Computed values

ScTiCo2 (P4/mmm) by PBEsol → density of states within about 0.2 eV of the Fermi energy 0.811 states/eV per atom, average vF 3.129 10⁵ m/s, spin polarization ratio near the Fermi energy 4.38 %, largest atomic spin magnetic moment 0.467 Bohr magnetons
Fe7Rh (R-3m), neutral Rh vacancy, 32-atom cell by MGGAC → density of states within about 0.4 eV of the Fermi energy 0.683 states/eV per atom, spin polarization ratio near the Fermi energy -64.19 %, net spin magnetization integrated over the cell 80.79 Bohr magnetons, largest atomic spin magnetic moment 2.961 Bohr magnetons
NiPtCu12 (P-1, #2) by HSE12s → theoretical band gap 0.0 eV
Ca2Ir2GaGe (P4mm, #99) by HSE06 → average volume per atom 21 Å3/atom